Simulation summary

GeTiTe₃ in No. 148
functional: rVV10+SOC
magnetic moment: 0.04 μB/atom

BaSrCuGe, (11-20) film, about 9 Å thick (on the ordered crystal's own axes), with La for the outermost Ba
functional: r2SCAN
magnetic moment: 0.12 μB/atom

Sn₄CuCo in No. 123, (1 0 1) surface, film 3.6 angstroms in thickness
functional: PBEsol+SOC
magnetic moment: 0.17 μB/atom

Al₂GdSi₂ in No. 164, (112̄0) surface, film 8.3 angstroms in thickness
functional: r2SCAN
magnetic moment: 1.56 μB/atom

RhFeS₄ in No. 14, (0 0 1) surface, film 11.0 angstroms in thickness
functional: r²SCAN+rVV10
magnetic moment: 0.17 μB/atom

Al₄Cu₃Co in No. 123
functional: PBEsol
magnetic moment: 0.04 μB/atom

FeCoNi2 in P-3m1, (10-10) surface, 6.4 Å film
functional: r2SCAN
magnetic moment: 1.53 μB/atom

CrMoNb₆ in No. 139, (1 0 0) surface, film 6.8 angstroms in thickness
functional: PBEsol
magnetic moment: 0.10 μB/atom

Bi₂TbLi₃ in No. 164
functional: vdW-DF2
magnetic moment: 0.96 μB/atom

ZnAuNi₂ in No. 123
functional: r2SCAN
magnetic moment: 0.18 μB/atom

Ni₃Mg in No. 194, (0001) surface, film 6.2 angstroms in thickness
functional: PBEsol
remark: doubtful
magnetic moment: 0.36 μB/atom

Pd₆CoSb in No. 123
functional: SOGGA11
magnetic moment: 0.39 μB/atom

LaMn2SiN in Cmcm, (100) surface, 3.8 Å film
functional: N12
remark: not the ground state
magnetic moment: 0.81 μB/atom

CrZrVHfN₄ in No. 25
functional: TM
magnetic moment: 0.50 μB/atom

Co6Cu in C2/m, (001) surface, 7.3 Å film
functional: r2SCAN
magnetic moment: 1.64 μB/atom

PtVS₄ in No. 12
functional: r²SCAN+rVV10
magnetic moment: 0.17 μB/atom